Computed values

adsorbate-free Si(100) with tilted dimers in a p(2×2) arrangement, band of the symmetric C-H stretch of CH3 bonded to N (2 modes per cell) at the reacting site after the step SiMe3(NMe2) → SiMe3* + NMe2*, cell covering 1.2 square nanometres; r²SCAN+rVV10 (remark: the product may have lower forms); harmonic freq. (intensity-weighted avg.) 2947 cm⁻¹; band position with Morse anharmonic correction 2817 cm⁻¹; ω_harm (D in place of H) 2117 cm⁻¹
α-cristobalite SiO₂(101) with a single-silanol density of 4.9 nm⁻², band of the O-H stretch of OH bonded to Si (2 modes per cell) at the reacting site before the step O-H* + Ru(EtCp)(dmpd) → O-Ru(EtCp)* + Hdmpd (dmpd = 2,4-dimethylpentadienyl), cell covering 1.6 square nanometres; PBEsol (remark: such values missed their lab check in r2SCAN+rVV10); harmonic freq. (intensity-weighted avg.) 3588 cm⁻¹
hydroxylated monoclinic HfO₂(1̄11) with terminal and bridging OH densities of 2.3 and 2.3 nm⁻² respectively, band of the symmetric C-H stretch of CH3 bonded to C (one mode per cell) at the reacting site after the step O-H* + ZnEt2 → O-ZnEt* + C2H6, cell covering 1.3 square nanometres; rev-vdW-DF2 (remark: such values missed their lab check in r2SCAN+rVV10; the product may have lower forms); harm. freq. 2906 cm⁻¹
beta-Si₃N₄, (Hf_Si–C_Si) defect complex, charge -1, C1 but nearly Cs symmetry, local vibrational mode: the only one, mainly a stretch of N-C; RPBE at r²SCAN's lattice; harm. freq. 1263 cm⁻¹